Simulation summary

optB86b-vdW on r2SCAN geometries run on tungsten (Im-3m, No. 229), cadmium diffusion via vacancies, on W's site, paired with a vacancy of W (remark: not checked against measurements) finished: 3D migration barrier = 1.91 eV, highest saddle-point energy for solute jumps, relative to the most stable solute–vacancy pair = 0.44 eV, E_b(solute–vacancy), with E_b > 0 for attraction = 0.62 eV
r2SCAN+rVV10 run on shorted Hf0.5Zr0.5O2 FeCAP (Pca21 phase, (001) orientation) with RuAl(110) on both sides, 8 cation planes thick, ordered alloy, CsCl-type RuAl strained to fit the film, abrupt single-domain model, polarization counted from cubic fluorite, with 1/2 F added for each outermost cation at its top interface, polarized away from the top interface (remark: not checked against measurements) finished: out-of-plane zero-field polarization of the structure at the film center, relative to cubic fluorite = 56.4 μC/cm², electric displacement field (D) at the film midplane = 56.9 μC/cm², out-of-plane strain at the film centre with respect to bulk constrained to the same in-plane lattice = -0.2 %, mean bulk cation–anion polar displacement along the out-of-plane direction = 0.29 Å
ωB97M-V/SMD//B3LYP-D4 with 12 explicit outer waters run on aqueous [MoO3(OH)]⁻ + C7H6O3 ⇌ [MoO2(C7H4O3)(OH)(H2O)]⁻, ligand, in any protonation state: salicylate (remark: not checked against measurements, and ωB97M-V/SMD's mean absolute error on binding constants is 2.5 log units) finished: log_10 K (25 °C) = 0.4, ΔG°_rxn(25 °C) = -2.4 kJ mol⁻¹
PBE0-D4//rev-vdW-DF2 run on gaseous HfC10H27N3Si in the saturated vapor over solid Hf2(C6H15NSi)2(NMe2)4 (C6H15NSi has SMILES CC[Si]([N-2])(CC)CC), molecular crystal, space group P21/c, 2 formula units per primitive cell, hypothetical packing copied from the Ti analogue (remark: the same calculation in rev-vdW-DF2 missed its lab check on differences between like compounds; melting and decomposition are ignored; this method overstates metal-organics' vapor pressures, on average over tenfold) finished: mole fraction in the saturated vapor at a total pressure of 1 Torr = 3.4e-34
ωB97M-V/C-PCM//B3LYP-D4 run on aqueous-phase oxidation of the Ge-Ge bond of Ge(OH)3-GeH3 (Ge cluster model) by H2O2 + HCl, 3 further explicit waters, etchant at 1 mol/L, its parts already together, multistep oxidation (remark: this method missed its lab check) finished: complexation free energy at 25 °C (reactant complex minus separated reactants) = 8.7 kJ mol⁻¹, ΔG(TS1) vs. separated reactants (Ge-Cl forms, Ge-Ge breaks, 25 °C) = 41.4 kJ mol⁻¹, Gibbs free energy of the intermediate (bond cleaved, nothing in its place) relative to the separated reactants at 25 °C = 23.5 kJ mol⁻¹, Gibbs energy of the second transition state relative to the separated reactants (2 Ge-O bonds form, Ge-Cl breaks and O-O breaks, 25 °C) = 102.5 kJ/mol, relative free energy of the product complex (PC) at 25 °C, with the sum of the isolated reactants set to zero = -367.4 kJ mol⁻¹
r2SCAN meta-GGA run on Ga-Zn-O in the amorphous phase (Ga:Zn at. ratio 2:1), Zn atom (bonded to 4 O; 3.78 Å from the defect) at an O vacancy holding one H (charge +1; as H on metal; the missing O was bonded to 3 Ga; nearest metals Ga at 1.6 Å, Ga at 2.7 Å, Ga at 3.2 Å, Ga at 3.4 Å and Zn at 3.4 Å) (remark: such values missed their lab check; a learned potential made the glass) finished: ⁶⁷Zn NQCC (C_Q) = 24.6 MHz, quadrupolar asymmetry parameter η_Q = 0.52
LAK on r2SCAN geometries run on In-Ga-O in the amorphous phase (In:Ga at. ratio 1:2), O atom (bonded to 3 In; to 3 In and 1 Ga without the defect; 2.27 Å from the defect) at an O vacancy (charge 0; the missing O was bonded to 3 In and 1 Ga; nearest metals Ga at 1.8 Å, In at 2.0 Å, In at 2.0 Å, In at 2.8 Å and In at 3.6 Å) (remark: such values missed their lab check; a learned potential made the glass) finished: oxygen-17 quadrupolar coupling C_Q = 3.14 MHz
r2SCAN+rVV10 on r2SCAN geometries run on Si0.5Ge0.5(100) (2×1), H-capped on every dimer atom, with 6.5 nm⁻² of extra O added, recoil ejection of SiH from the surface, kick along the outward normal to the group SiH as a whole, which has 3 Si-O bonds to the surface and whose Si lies 1.21 Å below the highest atom, 1.22 nm² cell at 0 K (remark: not checked against measurements) finished: rigid separation energy of neutral SiH from the surface (no atoms relaxed) = 14.57 eV